Computed values

Compound  Symmetry  System  Theory  Remark  Result
WNbSe₄  Cmmm  -  DFT (PBEsol)  -  volume 21.7 Å³/atom
hexagonal close-packed La  -  +1.6% biaxial strain in the (0001) plane  PET-OMat-S (machine-learned potential)  -  energy relative to the unstrained cell 2.002 meV/atom; mean in-plane stress, positive in tension 0.505 GPa
hexagonal LiO  P6₃/mmc  -1.5% biaxial strain in the (0001) plane  DFT (PBEsol)  -  energy relative to the unstrained cell 3.242 meV/atom; mean in-plane stress, positive in tension -3.694 GPa
InPdLi₂  F4̄3m  -  revPBE  -  density of states at the Fermi level 0.389 states/eV per atom; mean Fermi velocity 8.615 10⁵ m/s
ordered Hf₀.₅Zr₀.₅C  R3̄m  -1% biaxial strain in the (0001) plane  DFT (PBE)  -  calculated band gap 0.00 eV
rhombohedral CsGeCl₃  R3m  -0.75% uniaxial strain along [1-100]  DFT (PBE)  -  lowest optical phonon at the zone centre (negative if imaginary) 25.00 cm⁻¹
Ti₂Hf₂N₃  R3m  -  DFT (PBEsol)  doubtful  net moment 0.06 μB/atom
ordered Sr₀.₅Ca₀.₅O  R3̄m  -  MACE-MPA-0 (machine-learned potential)  -  elastic constant C44 62.65 GPa
ordered Cd₀.₄Hg₀.₄Zn₀.₂Te  R3m  -  r2SCAN meta-GGA  -  lattice constant a 4.577 Å; lattice constant c 56.23 Å; density 6.492 g/cm³; mean distance to the nearest neighbour 2.785 Å
Al₄GaInN₆  Cm  -  PET-MAD-S 1.6 (machine-learned potential)  -  lowest optical phonon at the zone centre (negative if imaginary) 110.9 cm⁻¹
B2 RuAl  Pm-3m  -4.5% uniaxial strain along [001], other dimensions held  DFT (PBEsol)  without LO-TO splitting  top optical phonon 355 cm-1
NbTiSi4  C2/m  +0.75% biaxial strain in the (001) plane  r2SCAN meta-GGA  -  volume 14.7 Å³/atom
InGa2Al2As5  Cm  +2% uniaxial strain along [010], other dimensions held  DFT (PBEsol)  -  hole mass (harmonic mean over directions) 0.084 m_e; energy relative to the unstrained cell 3.804 meV/atom; uniaxial stress, positive in tension 2.289 GPa
Pt3Zn3SnSb  Pmm2  +1.5% biaxial strain in the (100) plane  PET-MAD-S 1.6 (machine-learned potential)  doubtful: it relaxed to a cell whose proportions differ from the given one's by over 8%  energy relative to the unstrained cell 2.496 meV/atom; mean in-plane stress, positive in tension 1.505 GPa
ordered Cd₀.₅Zn₀.₅O  P3m1  +1% biaxial strain in the (0001) plane  DFT (PBEsol)  -  strain normal to the (0001) plane -0.996 %
ordered In₀.₅Al₁.₅O₃  R3  -  DFT (PBE)  -  mean electron mass 0.37 m_e
wurtzite InAs  P6₃mc  -  PET-OMAD-S (machine-learned potential)  -  lowest optical phonon at the zone centre (negative if imaginary) 40.42 cm⁻¹
CoSi  Fm3̄m  -  DFT (PBE)  -  density of states within about 0.2 eV of the Fermi level 0.715 states/eV per atom
SnHfSSe3  -  sheet  HSE06 hybrid DFT  doubtful: the run may have ended in a false, metastable or unconverged electronic or spin state  work function 6.27 eV
Mo₃TiS₈  P6̄m2  -  GFN1-xTB (tight binding)  doubtful: it relaxed to a cell whose proportions differ from the given one's by over 8%  volume 17.8 Å³/atom
NiTa₄S₈  P3̄m1  -  DFT (PBE)  doubtful: it includes the strain energy of another functional's geometry  energy of formation -1.01 eV/atom
WSeTe  P-3m1  P-3m1 order with 0% unlike pairs  rev-vdW-DF2  -  density 9.426 g/cm³; mean distance to the nearest neighbour 2.644 Å; lattice constant a 3.414 Å; lattice constant c 27.25 Å
Al₃NPAs  P3m1  -  DFT-LDA  -  elastic constant C44 40.47 GPa; Poisson's ratio (Hill average) 0.309; Vickers hardness (empirical estimate) 6.370 GPa; longitudinal speed of sound in a polycrystal 6.861 km/s; transverse speed of sound in a polycrystal 3.606 km/s; elastic Debye temperature 465.7 K
InSc₂Y₃Sb₆  P3m1  -  DFT-LDA  doubtful: it includes the strain energy of another functional's geometry  energy of formation -0.86 eV/atom